At the DFT-PBEsol level, a neutral Co$_\text{Al}$ center (next to 10 Al and 1 Fe) in FeCoAl$_{12}$ in Amm2 (supercell size: 28 atoms) shows an electronic density of states near the Fermi level (within about 0.4 eV) of 0.365 states/eV per atom.